Calculated properties

At the r2SCAN's bands with HSE06's correction to the gap (with spin-orbit coupling) level, GeSeS (I2_12_12_1) (temperature: 300, carriers: holes, doping: 19) shows a calculated band gap with spin-orbit coupling of 2.68 eV.
At the r2SCANh level, HfTi7(CO3)16 (P-1) shows a calculated band gap with spin-orbit coupling of 3.28 eV, a density of 2.89 g/cm³ and an energy above competing phases of 36 meV/atom.